Calculated properties

trigonal NaLi<sub>2</sub>YP<sub>2</sub> (P-3m1, No. 164) was studied in r²SCAN, where its electron effective mass equals 0.46 mₑ.

Within LDA, orthorhombic Mg<sub>2</sub>PdO<sub>4</sub> (Cmmm, No. 65) (remark: doubtful) is found to have an electron effective mass of 0.88 mₑ.

Within GFN1-xTB (tight binding), tetragonal ZrSi<sub>3</sub>C<sub>4</sub> (P-4m2, No. 115) is found to have an electron effective mass of 0.83 mₑ.

monoclinic Ca<sub>2</sub>LaBiO<sub>6</sub> (C2/m, No. 12) was studied in vdW-DF2, where its electron effective mass equals 0.59 mₑ.

Within AK13, tetragonal Li<sub>2</sub>Be<sub>2</sub>PAs (P4mm, No. 99) is found to have an electron effective mass of 0.37 mₑ.

Within HSE06, tetragonal AuGaSe<sub>2</sub> (I-42d, No. 122) (remark: doubtful: the gap is so narrow that the bands may be inverted) is found to have an electron effective mass of 0.04 mₑ.

LaLu3O4F4 (Imm2) was studied in PBEsol, where its electron effective mass equals 0.91 mₑ.

trigonal Zr<sub>3</sub>S<sub>2</sub>Se<sub>4</sub> (P3m1, No. 156) was studied in revTPSS, where its electron effective mass equals 0.52 mₑ.

Within TASK, orthorhombic Sc<sub>2</sub>SSe<sub>2</sub> (Immm, No. 71) is found to have an electron effective mass of 0.51 mₑ.

trigonal Zr<sub>2</sub>S<sub>3</sub>Se (P-3m1, No. 164) was studied in HSE06+D3(BJ), where its electron effective mass equals 0.46 mₑ.

Ba2CdO3 (C2/c) was studied in PBEsol, where its electron effective mass equals 0.40 mₑ.

Within r²SCAN, LiYTe2 (P3m1) is found to have an electron effective mass of 0.65 mₑ.

Within r²SCAN, trigonal HgZn<sub>5</sub>S<sub>3</sub>Se<sub>3</sub> (P3m1, No. 156) is found to have an electron effective mass of 0.15 mₑ.

Within PBEsol, orthorhombic Al<sub>6</sub>AsSb<sub>5</sub> (Pmm2, No. 25) is found to have an electron effective mass of 0.18 mₑ.

rhombohedral AuSiAs (R3m, No. 160) was studied in TASK, where its electron effective mass equals 0.20 mₑ.

FrTlInCl3 (Cmmm) was studied in r²SCAN, where its electron effective mass equals 0.56 mₑ.

Within v2-sregTM, monoclinic SrCa<sub>5</sub>Se<sub>6</sub> (C2/m, No. 12) (remark: doubtful) is found to have an electron effective mass of 0.40 mₑ.

Within TASK, orthorhombic ScGe<sub>2</sub>TaO<sub>6</sub> (Amm2, No. 38) (remark: doubtful) is found to have an electron effective mass of 1.03 mₑ.

Within MS1, MgCd3Te2SSe (Pm) is found to have an electron effective mass of 0.13 mₑ.

tetragonal NaCaP (P4/nmm, No. 129) was studied in r²SCAN (remark: doubtful), where its electron effective mass equals 0.28 mₑ.

Within mBJ, tetragonal GaBP<sub>2</sub> (P-4m2, No. 115) is found to have an electron effective mass of 0.29 mₑ.

Within PBEsol, tetragonal LiAgAl<sub>2</sub>Te<sub>4</sub> (I-4, No. 82) is found to have an electron effective mass of 0.17 mₑ.

monoclinic La<sub>2</sub>TlO<sub>4</sub>F (C2/m, No. 12) was studied in PBEsol, where its electron effective mass equals 0.33 mₑ.

Within MVS, tetragonal K<sub>2</sub>NaNbO<sub>4</sub> (I-4, No. 82) is found to have an electron effective mass of 0.66 mₑ.

orthorhombic BAlIn<sub>2</sub>N<sub>3</sub>P (Amm2, No. 38) was studied in AM05 (remark: doubtful: the gap is so narrow that the bands may be inverted), where its electron effective mass equals 0.12 mₑ.

Within r²SCAN, cubic Ca<sub>4</sub>Po<sub>3</sub>S (Pm-3m, No. 221) is found to have an electron effective mass of 0.36 mₑ.

RbK2AgO2 (I4/mmm) was studied in r²SCAN, where its electron effective mass equals 0.88 mₑ.

Within r²SCAN, monoclinic Fr<sub>2</sub>Na<sub>3</sub>Cl<sub>5</sub> (C2/m, No. 12) is found to have an electron effective mass of 0.38 mₑ.

Within LDA, rhombohedral Ga<sub>3</sub>Al<sub>4</sub>As<sub>7</sub> (R3m, No. 160) is found to have an electron effective mass of 0.06 mₑ.

cubic BaLa<sub>2</sub>Se<sub>4</sub> (Fd-3m, No. 227) was studied in r²SCAN, where its electron effective mass equals 0.64 mₑ.

Within r²SCAN, monoclinic PbZn<sub>2</sub>CdSe<sub>2</sub>Te<sub>2</sub> (Cm, No. 8) is found to have an electron effective mass of 0.45 mₑ.

Within PBEsol, MgCd4SSe4 (R3m) is found to have an electron effective mass of 0.09 mₑ.